Computed values

Compound & Symmetry & Method & Remark & Result \\
\hline
CrBiF$_6$ & #148 & r2SCAN+U & has imaginary modes & lowest phonon frequency ω$_{min}$ (imaginary shown as negative) -25 1/cm; maximum phonon frequency 629 1/cm; highest LO phonon frequency at Γ 620 1/cm \\
Pb$_2$HoAl$_3$O$_8$ & Pn$\bar{3}$m, cubic & r²SCAN & has imaginary modes & lowest phonon frequency ω$_{min}$ (imaginary shown as negative) -65 1/cm; maximum phonon frequency 1012 1/cm \\
Rb2AgRhCl6 & Fm-3m & r2SCAN+rVV10 & has imaginary modes & lowest phonon frequency ω$_{min}$ (imaginary shown as negative) -18 1/cm; maximum phonon frequency 338 1/cm; highest LO phonon frequency at Γ 333 1/cm \\
Ca2FePdO6 & C2/m & r2SCAN+U & has imaginary modes & lowest phonon frequency ω$_{min}$ (imaginary shown as negative) -120 1/cm \\
beta-berlinite (AlPO$_4$) & - & r²SCAN & has imaginary modes & lowest phonon frequency ω$_{min}$ (imaginary shown as negative) -75 1/cm; maximum phonon frequency 1275 1/cm; highest LO phonon frequency at Γ 1272 1/cm \\
Ag2(O2)F3 & P-1 & r²SCAN & has imaginary modes & lowest phonon frequency ω$_{min}$ (imaginary shown as negative) -103 1/cm \\
cubic CsSrCl3 & Pm-3m & r2SCAN+rVV10 & has imaginary modes & lowest phonon frequency ω$_{min}$ (imaginary shown as negative) -50 1/cm; maximum phonon frequency 290 1/cm; highest LO phonon frequency at Γ 290 1/cm \\
Ca2GaTaO6 & C2/m & r²SCAN & has imaginary modes & lowest phonon frequency ω$_{min}$ (imaginary shown as negative) -118 1/cm; maximum phonon frequency 847 1/cm \\
Rb2NaTmCl6 & Fm-3m & r2SCAN+rVV10 & has imaginary modes & lowest phonon frequency ω$_{min}$ (imaginary shown as negative) -47 1/cm; maximum phonon frequency 322 1/cm; highest LO phonon frequency at Γ 313 1/cm \\
Sc3ZnN & Pm-3m & r²SCAN & has imaginary modes & lowest phonon frequency ω$_{min}$ (imaginary shown as negative) -74 1/cm \\
SnGeO$_3$ & #14 & r2SCAN+rVV10 & has imaginary modes & lowest phonon frequency ω$_{min}$ (imaginary shown as negative) -15 1/cm; maximum phonon frequency 824 1/cm \\
Cr$_4$BiAgO$_{14}$ & #79 & r²SCAN & has imaginary modes & lowest phonon frequency ω$_{min}$ (imaginary shown as negative) -22 1/cm; maximum phonon frequency 1053 1/cm; highest LO phonon frequency at Γ 1053 1/cm \\